Simulation summary

r²SCAN predicts that orthorhombic HfO2 in No. 29 (polar orthorhombic, axes b < c < a, shear on the (001) plane along [100], other stress components relaxed) (remark: past the peak, where the crystal may have given way) has a distance between the Hf-O neighbours that the load stretches most (at 7.9% shear strain) of 2.493 Å.